Computed values

Q: What does r²SCAN+rVV10 give for HgZnO2 [I-4m2]?
A: The magnetic moment is 0.00 μB/atom.

Q: What does HSE06, on the structure from r²SCAN+rVV10, of the electrons alone, at long wavelengths give for KGeNbO5 [P-1]?
A: The refractive index in HSE06 is 1.950 and the birefringence in HSE06 is 0.112.